DFT results

According to r²SCAN on r²SCAN+rVV10 geometries, a surface O atom (bonded to 2 H and Ti; donating an H bond to Br, donating an H bond to O; 0.1 Å above the adsorbate-free surface's top heavy atom) beside reacted HBr (split into Br (with no bond to the surface) and H (on O)) on hydroxylated anatase TiO₂(001) slab with 4.7 terminally bound OH per nm² of surface (coverage = 0.78/nm2) (remark: the real surface's full reconstruction is left out; other products may be lower) has a ground-state Bader charge of O of -1.29 e and a Bader charge on O in the core-hole state, including the charge of the hole of -0.81 e.
According to DFT-r2SCAN, Lu on Hf's site next to Y on Hf's site in monoclinic HfO2 (P21/c) (charge 0, atom: O with 1 O at 1.50 Å, 1 Hf at 2.20 Å, 1 Lu at 2.20 Å and 1 Y at 3.02 Å, 2.2 Å from the defect) has a ground-state Bader charge of O of -0.73 e and a Δq_Bader(O) relative to the pristine bulk of 0.57 e.
At the DFT-r2SCAN level, In on Ga's site next to interstitial Li in beta-Ga2O3 (C2/m) (charge +1, on the Ga site with 6 O at 1.94 to 2.07 Å, atom: O with 1 Li at 1.81 Å, 2 Ga at 1.86 to 2.02 Å and 1 In at 2.12 Å, 1.8 Å from the defect) shows a ground-state Bader charge of O of -1.33 e and a Δq_Bader(O) relative to the pristine bulk of -0.03 e.
According to r²SCAN on r²SCAN+rVV10 geometries, an O atom (in a molecule with no bond to the surface; bonded to C; accepting an H bond from N) of intact adsorbed tBuCOOH on (0001)-oriented β-Si₃N₄ with surface concentrations of 6.0 × 10¹⁴ NH₂/cm² and 6.0 × 10¹⁴ NH/cm² (coverage = 0.67/nm2) has a ground-state Bader charge of O of -1.23 e, a Bader charge on O in the core-hole state, including the charge of the hole of -0.70 e and an increase in the adsorbate's Bader electron population with the core hole (an overestimate of the charge transfer) of 0.10.
At the DFT-r2SCAN level, the F–Ca complex (Fᵢ–Ca_Zr) in monoclinic ZrO₂ (in the q = -3 charge state) shows an avg. Bader charge (2 O sites, 3.1 Å from defect center) of -1.35 e, a net Bader charge of one zirconium atom located 3.2 Å from the centre of the defect of 2.67 e, a net Bader charge of one oxygen atom located 3.3 Å from the centre of the defect of -1.33 e, a net Bader charge of one oxygen atom located 3.4 Å from the centre of the defect of -1.34 e, a net Bader charge of one oxygen atom located 3.6 Å from the centre of the defect of -1.36 e and a net Bader charge of one oxygen atom located 3.7 Å from the centre of the defect of -1.36 e.
At the DFT-r2SCAN level, the H–Na complex (Hᵢ–Na_Sn) in α-SnO (charge 0, atom: O with 1 H at 0.99 Å, 2 Sn at 2.20 to 2.26 Å and 1 Na at 2.26 Å, 1.0 Å from the defect) shows a ground-state Bader charge of O of -1.31 e and a Δq_Bader(O) relative to the pristine bulk of 0.01 e.
According to DFT-r2SCAN, Co in an interstitial position (Coᵢ) in alpha-Al₂O₃ (in the q = -1 charge state) has a net Bader charge of one oxygen atom located 1.8 Å from the centre of the defect of -1.58 e, a net Bader charge of one oxygen atom located 1.9 Å from the centre of the defect of -1.57 e, a net Bader charge of one aluminum atom located 2.1 Å from the centre of the defect of 2.38 e, a net Bader charge of one oxygen atom located 2.2 Å from the centre of the defect of -1.67 e, a net Bader charge of one aluminum atom located 2.2 Å from the centre of the defect of 2.48 e and an avg. Bader charge (2 Al sites, 2.3 Å from defect center) of 2.47 e.
According to r²SCAN on r²SCAN+rVV10 geometries, a surface O atom (bonded to 2 Zn, and to Si of the adsorbate; 1.3 Å below the adsorbate-free surface's top heavy atom) beside reacted SiCl4 (split into Cl3Si (on O) and Cl (on Zn)) on wurtzite ZnO(101̄0) face after fluorination to 11.9 F atoms per nm² (coverage = 0.75/nm2) (remark: the surface is metastable, as it has a lower form; other products may be lower) has a ground-state Bader charge of O of -1.47 e and a Bader charge on O in the core-hole state, including the charge of the hole of -0.88 e.
According to DFT-r2SCAN, Al on La's site next to interstitial H in hexagonal La2O3 (P-3m1) (charge +1) has a net Bader charge of one oxygen atom located 1.5 Å from the centre of the defect of -1.53 e, a net Bader charge of one oxygen atom located 1.6 Å from the centre of the defect of -1.53 e, a net Bader charge of one oxygen atom located 2.2 Å from the centre of the defect of -1.41 e, a net Bader charge of one oxygen atom located 2.7 Å from the centre of the defect of -1.53 e, a net Bader charge of one oxygen atom located 2.8 Å from the centre of the defect of -1.49 e and an avg. Bader charge (2 La sites, 3.2 Å from defect center) of 2.10 e.
At the DFT-r2SCAN level, the Zr–Ge complex (ZrY–GeY) in bixbyite Y₂O₃ (charge state -2, Y site with 6 O neighbours at 2.25–2.33 Å and Y site with 6 O neighbours at 2.28 Å) shows an avg. Bader charge (2 O sites, 3.8 Å from defect center) of -1.44 e, a net Bader charge of one oxygen atom located 3.9 Å from the centre of the defect of -1.43 e, a net Bader charge of one yttrium atom located 3.9 Å from the centre of the defect of 2.12 e, a net Bader charge of one oxygen atom located 4.0 Å from the centre of the defect of -1.46 e, a net Bader charge of one yttrium atom located 4.4 Å from the centre of the defect of 2.21 e and a net Bader charge of one oxygen atom located 4.7 Å from the centre of the defect of -1.47 e.
At the r²SCAN on r²SCAN+rVV10 geometries level, a surface O atom (bonded to Si, and to Si of the adsorbate; 0.4 Å below the adsorbate-free surface's top heavy atom) beside the adsorbed product of the step O-Si(OMe)3* + H2O → O-Si(OH)(OMe)2* + MeOH (earlier: Si(OMe)4 binds at O-H and loses OMe as MeOH) on amorphous SiO2 with 4.1 OH per nm² (coverage 0.69 per nm²) (remark: one small patch, and a learned potential made the glass; the surface is metastable, as it has a lower form; the product may have lower forms) shows a ground-state Bader charge of O of -1.62 e and a Bader charge on O in the core-hole state, including the charge of the hole of -0.90 e.
According to DFT-r2SCAN, a single O atom inserted into amorphous W₃₉Si₂₃N₃₈ (in one cell, at the most stable site, with nearby atoms Si 1.61, Si 1.62, N 2.50 Å away) (remark: a most stable site has a host atom moved to another place, and a lower one may have been missed; a learned potential made the glass) has an O net atomic charge (Bader partitioning) of -1.64 e, an approx. partial volume V_O of 19.7 Å³ and a maximum atomic displacement in the host (occurring for N) of 2.08 Å.
According to DFT-r2SCAN, Na on Mg's site next to a vacancy of O in MgO (Fm-3m) (charge +1, atom: O with 5 Mg at 2.01 to 2.09 Å and 1 Na at 2.17 Å, 2.2 Å from the defect) has a ground-state Bader charge of O of -1.65 e and a Δq_Bader(O) relative to the pristine bulk of 0.02 e.
At the r²SCAN on r²SCAN+rVV10 geometries level, an O atom (in O2; bonded to O) of reacted O3 (split into H2NO (with NH2 from the slab, with no bond to the surface) and O2 (on Ga)) on GaN(10-10), with one NH2 on each top Ga and one H on each top N (coverage 1.01 per nm²) (remark: other products may be lower) shows a ground-state Bader charge of O of -0.23 e.
According to r²SCAN on r²SCAN+rVV10 geometries, an O atom (in H3OSi; bonded to H and Si) of reacted SiH3(OH) (split into H3OSi (on Cu) and H (on Cu)) on clean Cu(111) surface (coverage = 1.14/nm2) (remark: other products may be lower) has a ground-state Bader charge of O of -1.45 e, a Bader charge on O in the core-hole state, including the charge of the hole of -0.92 e and an increase in the adsorbate's Bader electron population with the core hole (an overestimate of the charge transfer) of 0.65.
According to DFT-r2SCAN, the F–Ca complex (FO–CaLa) in rhombohedral AlLaO₃ (charge 0, atom: O with 2 Al at 1.88 to 1.89 Å, 1 Ca at 2.52 Å and 3 La at 2.56 to 2.78 Å, 2.5 Å from the defect) has a ground-state Bader charge of O of -1.57 e and a Δq_Bader(O) relative to the pristine bulk of -0.02 e.
According to DFT-r2SCAN, the Ta–Sr complex (TaHf–SrHf) in ordered Hf₀.₅Zr₀.₅O₂ (Pc) (polar orthorhombic phase, alternating Hf/Zr (001) layers, charge state -1) has a net Bader charge of one oxygen atom located 3.7 Å from the centre of the defect of -1.31 e, a net Bader charge of one oxygen atom located 3.8 Å from the centre of the defect of -1.34 e, a net Bader charge of one oxygen atom located 3.9 Å from the centre of the defect of -1.34 e, a net Bader charge of one oxygen atom located 4.0 Å from the centre of the defect of -1.32 e and an avg. Bader charge (2 O sites, 4.2 Å from defect center) of -1.33 e.
According to DFT-r2SCAN, the H–Al complex (Hᵢ–Al_Ge) in hexagonal GeO₂ (charge 0, atom: O with 1 H at 0.99 Å, 1 Ge at 1.82 Å and 1 Al at 1.89 Å, 1.0 Å from the defect) has a ground-state Bader charge of O of -1.38 e and a Δq_Bader(O) relative to the pristine bulk of -0.12 e.
At the r²SCAN on r²SCAN+rVV10 geometries level, an O atom (in C5H7O2; bonded to C, and to 2 W of the surface) of the adsorbed product of the step Cu(acac)2 → Cu(acac)* + acac* on clean W(110) surface (coverage = 0.88/nm2) (remark: the product may have lower forms) shows a ground-state Bader charge of O of -1.18 e, a Bader charge on O in the core-hole state, including the charge of the hole of -0.76 e and an increase in the adsorbate's Bader electron population with the core hole (an overestimate of the charge transfer) of 0.68.